Relaxed structures from a DFT study of cyclo[C(CO)CHCHCHCH] adsorbed on Rh(100)

They can include metastable forms and reference structures, such as a clean host or a free molecule. Learned potentials proposed many of the starting structures, and made any amorphous part.

A slab (C6H4ORh80), relaxed in rev-vdW-DF2 with the first 48 atoms held:
91
Lattice="10.7803 0 0 0 10.7803 0 0 0 22.5" pbc="T T F"
Rh 0 0 6
Rh 2.695 0 6
Rh 5.39 0 6
Rh 8.085 0 6
Rh 0 2.695 6
Rh 2.695 2.695 6
Rh 5.39 2.695 6
Rh 8.085 2.695 6
Rh 0 5.39 6
Rh 2.695 5.39 6
Rh 5.39 5.39 6
Rh 8.085 5.39 6
Rh 0 8.085 6
Rh 2.695 8.085 6
Rh 5.39 8.085 6
Rh 8.085 8.085 6
Rh 1.347 1.347 7.906
Rh 4.043 1.347 7.906
Rh 6.738 1.347 7.906
Rh 9.433 1.347 7.906
Rh 1.347 4.043 7.906
Rh 4.043 4.043 7.906
Rh 6.738 4.043 7.906
Rh 9.433 4.043 7.906
Rh 1.347 6.738 7.906
Rh 4.043 6.738 7.906
Rh 6.738 6.738 7.906
Rh 9.433 6.738 7.906
Rh 1.347 9.433 7.906
Rh 4.043 9.433 7.906
Rh 6.738 9.433 7.906
Rh 9.433 9.433 7.906
Rh 0 0 9.811
Rh 2.695 0 9.811
Rh 5.39 0 9.811
Rh 8.085 0 9.811
Rh 0 2.695 9.811
Rh 2.695 2.695 9.811
Rh 5.39 2.695 9.811
Rh 8.085 2.695 9.811
Rh 0 5.39 9.811
Rh 2.695 5.39 9.811
Rh 5.39 5.39 9.811
Rh 8.085 5.39 9.811
Rh 0 8.085 9.811
Rh 2.695 8.085 9.811
Rh 5.39 8.085 9.811
Rh 8.085 8.085 9.811
Rh 1.346 1.347 11.726
Rh 4.045 1.351 11.734
Rh 6.738 1.357 11.745
Rh 9.424 1.356 11.737
Rh 1.347 4.045 11.728
Rh 4.047 4.043 11.742
Rh 6.74 4.041 11.733
Rh 9.424 4.042 11.745
Rh 1.349 6.74 11.725
Rh 4.05 6.73 11.742
Rh 6.738 6.733 11.742
Rh 9.429 6.735 11.734
Rh 1.347 9.433 11.722
Rh 4.041 9.431 11.725
Rh 6.735 9.433 11.728
Rh 9.433 9.434 11.726
Rh 0.027 2.692 13.545
Rh 2.69 2.692 13.548
Rh 0.005 5.398 13.548
Rh 2.663 5.392 13.55
Rh 5.388 8.116 13.55
Rh 8.088 8.091 13.549
Rh 5.383 10.775 13.548
Rh 8.088 10.753 13.545
Rh 2.695 0.003 13.551
Rh 5.402 2.703 13.608
Rh 8.077 5.379 13.608
Rh 2.688 8.092 13.552
Rh 10.777 8.085 13.551
Rh 0.003 10.778 13.552
Rh 8.128 2.652 13.686
Rh 5.34 5.439 13.75
C 5.918 3.159 15.624
C 6.167 4.612 15.599
C 7.618 4.865 15.624
C 7.239 2.531 15.724
C 8.25 3.546 15.724
C 5.134 5.64 15.681
H 7.379 1.52 16.107
H 9.262 3.409 16.105
H 5.046 2.757 16.153
H 8.017 5.739 16.153
O 4.507 6.26 16.492

A slab (C6H4ORh80), relaxed in rev-vdW-DF2 with the first 48 atoms held:
91
Lattice="10.7803 0 0 0 10.7803 0 0 0 22.5" pbc="T T F"
Rh 0 0 6
Rh 2.695 0 6
Rh 5.39 0 6
Rh 8.085 0 6
Rh 0 2.695 6
Rh 2.695 2.695 6
Rh 5.39 2.695 6
Rh 8.085 2.695 6
Rh 0 5.39 6
Rh 2.695 5.39 6
Rh 5.39 5.39 6
Rh 8.085 5.39 6
Rh 0 8.085 6
Rh 2.695 8.085 6
Rh 5.39 8.085 6
Rh 8.085 8.085 6
Rh 1.347 1.347 7.906
Rh 4.043 1.347 7.906
Rh 6.738 1.347 7.906
Rh 9.433 1.347 7.906
Rh 1.347 4.043 7.906
Rh 4.043 4.043 7.906
Rh 6.738 4.043 7.906
Rh 9.433 4.043 7.906
Rh 1.347 6.738 7.906
Rh 4.043 6.738 7.906
Rh 6.738 6.738 7.906
Rh 9.433 6.738 7.906
Rh 1.347 9.433 7.906
Rh 4.043 9.433 7.906
Rh 6.738 9.433 7.906
Rh 9.433 9.433 7.906
Rh 0 0 9.811
Rh 2.695 0 9.811
Rh 5.39 0 9.811
Rh 8.085 0 9.811
Rh 0 2.695 9.811
Rh 2.695 2.695 9.811
Rh 5.39 2.695 9.811
Rh 8.085 2.695 9.811
Rh 0 5.39 9.811
Rh 2.695 5.39 9.811
Rh 5.39 5.39 9.811
Rh 8.085 5.39 9.811
Rh 0 8.085 9.811
Rh 2.695 8.085 9.811
Rh 5.39 8.085 9.811
Rh 8.085 8.085 9.811
Rh 1.348 1.321 11.741
Rh 4.038 1.338 11.734
Rh 6.74 1.334 11.723
Rh 9.43 1.341 11.724
Rh 1.347 4.044 11.729
Rh 9.436 4.049 11.722
Rh 4.043 4.066 11.707
Rh 6.748 4.059 11.713
Rh 1.352 6.734 11.74
Rh 6.734 6.746 11.741
Rh 9.433 6.74 11.725
Rh 1.358 9.437 11.747
Rh 6.727 9.439 11.743
Rh 9.424 9.432 11.728
Rh 4.046 6.74 11.762
Rh 4.045 9.435 11.76
Rh 2.662 2.71 13.542
Rh 5.458 2.733 13.513
Rh 8.11 2.698 13.529
Rh 10.764 2.694 13.537
Rh 8.06 0.001 13.564
Rh 5.389 5.373 13.636
Rh 8.098 5.399 13.552
Rh 10.773 5.394 13.555
Rh 2.685 8.064 13.559
Rh 5.399 8.107 13.572
Rh 8.08 8.088 13.556
Rh 10.77 8.079 13.554
Rh 10.741 10.776 13.555
Rh 5.362 0.07 13.717
Rh 2.716 5.349 13.653
Rh 2.602 10.732 13.671
C 4.132 0.848 15.158
C 4.141 2.323 15.42
C 5.311 3.193 15.546
C 2.936 3.15 15.577
C 3.357 4.562 15.613
C 4.837 4.588 15.602
O 3.274 0.098 15.722
H 6.245 2.867 16.011
H 2.036 2.786 16.081
H 2.809 5.289 16.224
H 5.369 5.33 16.209

A slab (C6H4ORh80), relaxed in rev-vdW-DF2 with the first 48 atoms held:
91
Lattice="10.7803 0 0 0 10.7803 0 0 0 22.5" pbc="T T F"
Rh 0 0 6
Rh 2.695 0 6
Rh 5.39 0 6
Rh 8.085 0 6
Rh 0 2.695 6
Rh 2.695 2.695 6
Rh 5.39 2.695 6
Rh 8.085 2.695 6
Rh 0 5.39 6
Rh 2.695 5.39 6
Rh 5.39 5.39 6
Rh 8.085 5.39 6
Rh 0 8.085 6
Rh 2.695 8.085 6
Rh 5.39 8.085 6
Rh 8.085 8.085 6
Rh 1.347 1.347 7.906
Rh 4.043 1.347 7.906
Rh 6.738 1.347 7.906
Rh 9.433 1.347 7.906
Rh 1.347 4.043 7.906
Rh 4.043 4.043 7.906
Rh 6.738 4.043 7.906
Rh 9.433 4.043 7.906
Rh 1.347 6.738 7.906
Rh 4.043 6.738 7.906
Rh 6.738 6.738 7.906
Rh 9.433 6.738 7.906
Rh 1.347 9.433 7.906
Rh 4.043 9.433 7.906
Rh 6.738 9.433 7.906
Rh 9.433 9.433 7.906
Rh 0 0 9.811
Rh 2.695 0 9.811
Rh 5.39 0 9.811
Rh 8.085 0 9.811
Rh 0 2.695 9.811
Rh 2.695 2.695 9.811
Rh 5.39 2.695 9.811
Rh 8.085 2.695 9.811
Rh 0 5.39 9.811
Rh 2.695 5.39 9.811
Rh 5.39 5.39 9.811
Rh 8.085 5.39 9.811
Rh 0 8.085 9.811
Rh 2.695 8.085 9.811
Rh 5.39 8.085 9.811
Rh 8.085 8.085 9.811
Rh 1.346 1.35 11.725
Rh 4.046 1.345 11.734
Rh 6.738 1.343 11.742
Rh 9.425 1.34 11.742
Rh 1.348 4.043 11.722
Rh 4.043 4.044 11.726
Rh 6.74 4.043 11.728
Rh 9.435 4.041 11.725
Rh 1.349 6.738 11.726
Rh 4.051 6.746 11.737
Rh 6.737 6.747 11.745
Rh 9.43 6.741 11.734
Rh 1.348 9.435 11.728
Rh 4.051 9.433 11.745
Rh 6.736 9.431 11.733
Rh 9.428 9.433 11.742
Rh 0.032 0.002 13.55
Rh 2.69 0.008 13.548
Rh 5.388 2.701 13.548
Rh 8.087 2.726 13.55
Rh 5.387 5.363 13.545
Rh 8.093 5.385 13.548
Rh 0.005 8.083 13.549
Rh 2.667 8.082 13.545
Rh 0.007 2.702 13.552
Rh 2.698 2.695 13.551
Rh 0 5.393 13.551
Rh 2.692 5.388 13.552
Rh 8.073 8.092 13.609
Rh 5.398 10.77 13.608
Rh 8.135 0.048 13.75
Rh 5.346 8.042 13.686
C 7.553 8.547 15.624
C 7.308 10.001 15.599
C 5.858 10.259 15.624
C 8.344 0.246 15.682
C 6.229 7.924 15.725
C 5.221 8.942 15.724
H 6.086 6.914 16.109
H 4.208 8.809 16.103
H 5.461 0.353 16.152
H 8.423 8.143 16.154
O 8.973 0.863 16.492

A slab (C6H4ORh80), relaxed in rev-vdW-DF2 with the first 48 atoms held:
91
Lattice="10.7803 0 0 0 10.7803 0 0 0 22.5" pbc="T T F"
Rh 0 0 6
Rh 2.695 0 6
Rh 5.39 0 6
Rh 8.085 0 6
Rh 0 2.695 6
Rh 2.695 2.695 6
Rh 5.39 2.695 6
Rh 8.085 2.695 6
Rh 0 5.39 6
Rh 2.695 5.39 6
Rh 5.39 5.39 6
Rh 8.085 5.39 6
Rh 0 8.085 6
Rh 2.695 8.085 6
Rh 5.39 8.085 6
Rh 8.085 8.085 6
Rh 1.347 1.347 7.906
Rh 4.043 1.347 7.906
Rh 6.738 1.347 7.906
Rh 9.433 1.347 7.906
Rh 1.347 4.043 7.906
Rh 4.043 4.043 7.906
Rh 6.738 4.043 7.906
Rh 9.433 4.043 7.906
Rh 1.347 6.738 7.906
Rh 4.043 6.738 7.906
Rh 6.738 6.738 7.906
Rh 9.433 6.738 7.906
Rh 1.347 9.433 7.906
Rh 4.043 9.433 7.906
Rh 6.738 9.433 7.906
Rh 9.433 9.433 7.906
Rh 0 0 9.811
Rh 2.695 0 9.811
Rh 5.39 0 9.811
Rh 8.085 0 9.811
Rh 0 2.695 9.811
Rh 2.695 2.695 9.811
Rh 5.39 2.695 9.811
Rh 8.085 2.695 9.811
Rh 0 5.39 9.811
Rh 2.695 5.39 9.811
Rh 5.39 5.39 9.811
Rh 8.085 5.39 9.811
Rh 0 8.085 9.811
Rh 2.695 8.085 9.811
Rh 5.39 8.085 9.811
Rh 8.085 8.085 9.811
Rh 6.728 1.348 11.73
Rh 9.431 1.338 11.73
Rh 4.034 1.356 11.748
Rh 1.346 4.024 11.736
Rh 4.036 4.037 11.738
Rh 6.731 4.038 11.726
Rh 9.421 4.029 11.718
Rh 1.351 6.749 11.714
Rh 6.741 6.744 11.725
Rh 9.43 6.745 11.73
Rh 4.052 6.756 11.72
Rh 4.039 9.444 11.744
Rh 6.741 9.436 11.729
Rh 9.441 9.426 11.746
Rh 1.35 1.346 11.751
Rh 1.351 9.432 11.762
Rh 5.419 5.394 13.533
Rh 8.078 5.385 13.54
Rh 10.762 5.378 13.534
Rh 2.7 0.026 13.572
Rh 5.386 0.006 13.556
Rh 8.083 -0.001 13.555
Rh 5.383 2.697 13.565
Rh 8.075 2.692 13.551
Rh 10.742 2.678 13.556
Rh 2.75 5.416 13.571
Rh 2.695 8.078 13.624
Rh 5.404 8.096 13.551
Rh 8.081 8.086 13.557
Rh 10.773 10.779 13.562
Rh 2.635 2.772 13.738
Rh 0.025 8.03 13.651
C 2.076 3.58 15.518
C 1.78 5.059 15.509
C 0.448 5.694 15.545
C 2.787 6.095 15.622
C 0.662 7.162 15.577
C 2.121 7.403 15.612
H 3.791 5.937 16.019
H 10.402 5.229 16.094
H 10.777 7.786 16.187
H 2.521 8.24 16.196
O 2.135 2.867 16.495

A slab (C6H4ORh80), relaxed in rev-vdW-DF2 with the first 48 atoms held:
91
Lattice="10.7803 0 0 0 10.7803 0 0 0 22.5" pbc="T T F"
Rh 0 0 6
Rh 2.695 0 6
Rh 5.39 0 6
Rh 8.085 0 6
Rh 0 2.695 6
Rh 2.695 2.695 6
Rh 5.39 2.695 6
Rh 8.085 2.695 6
Rh 0 5.39 6
Rh 2.695 5.39 6
Rh 5.39 5.39 6
Rh 8.085 5.39 6
Rh 0 8.085 6
Rh 2.695 8.085 6
Rh 5.39 8.085 6
Rh 8.085 8.085 6
Rh 1.347 1.347 7.906
Rh 4.043 1.347 7.906
Rh 6.738 1.347 7.906
Rh 9.433 1.347 7.906
Rh 1.347 4.043 7.906
Rh 4.043 4.043 7.906
Rh 6.738 4.043 7.906
Rh 9.433 4.043 7.906
Rh 1.347 6.738 7.906
Rh 4.043 6.738 7.906
Rh 6.738 6.738 7.906
Rh 9.433 6.738 7.906
Rh 1.347 9.433 7.906
Rh 4.043 9.433 7.906
Rh 6.738 9.433 7.906
Rh 9.433 9.433 7.906
Rh 0 0 9.811
Rh 2.695 0 9.811
Rh 5.39 0 9.811
Rh 8.085 0 9.811
Rh 0 2.695 9.811
Rh 2.695 2.695 9.811
Rh 5.39 2.695 9.811
Rh 8.085 2.695 9.811
Rh 0 5.39 9.811
Rh 2.695 5.39 9.811
Rh 5.39 5.39 9.811
Rh 8.085 5.39 9.811
Rh 0 8.085 9.811
Rh 2.695 8.085 9.811
Rh 5.39 8.085 9.811
Rh 8.085 8.085 9.811
Rh 1.346 1.329 11.735
Rh 4.036 1.341 11.738
Rh 6.731 1.343 11.726
Rh 9.42 1.334 11.718
Rh 6.741 4.048 11.725
Rh 9.43 4.05 11.73
Rh 1.351 4.054 11.714
Rh 4.052 4.06 11.72
Rh 4.039 6.749 11.744
Rh 6.741 6.741 11.729
Rh 9.441 6.73 11.746
Rh 4.034 9.441 11.747
Rh 6.728 9.433 11.73
Rh 9.431 9.423 11.73
Rh 1.352 6.737 11.762
Rh 1.349 9.431 11.751
Rh 5.419 2.699 13.533
Rh 8.078 2.689 13.54
Rh 10.762 2.683 13.534
Rh 5.383 0.001 13.565
Rh 2.75 2.719 13.569
Rh 2.696 5.38 13.624
Rh 5.404 5.4 13.551
Rh 8.081 5.391 13.557
Rh 2.7 8.11 13.572
Rh 5.386 8.091 13.556
Rh 8.083 8.084 13.555
Rh 10.773 8.083 13.562
Rh 8.075 10.777 13.551
Rh 10.742 10.763 13.556
Rh 2.635 0.075 13.736
Rh 0.026 5.335 13.652
C 2.048 0.872 15.512
C 1.767 2.355 15.506
C 0.442 3.002 15.545
C 2.785 3.38 15.62
C 0.67 4.468 15.578
C 2.131 4.695 15.611
H 3.786 3.211 16.02
H 10.392 2.545 16.093
H 0.012 5.098 16.189
H 2.539 5.527 16.198
O 2.077 0.153 16.487
